compound & space group & system & functional & remark & isotropic ²⁷Al HFCC [MHz] & b(²⁷Al) = (A$_{∥}$ − A$_{iso}$)/2 [MHz] \\
\hline
α-Al2O3 & R-3c & Nb on Al's site, charge 0, spin 1, about C3 symmetry, nucleus: Al with 6 O at 1.84 to 1.98 Å, 3.57 Å from the atom with the most spin, mean of 3 alike & PBEsol on HSE06 geometries & the isotropic part lacks core polarization & 10.6 & 0.72 \\
AlN (aluminium nitride) & - & point defect $\mathrm{Cr_{Al}}$, charge +1, spin 1, about C3v symmetry, nucleus: Al with 4 N at 1.87 to 1.94 Å, 3.07 Å from the atom with the most spin, mean of 3 alike & DFT-HSE06 & the isotropic part lacks core polarization & 7.95 & 1.06 \\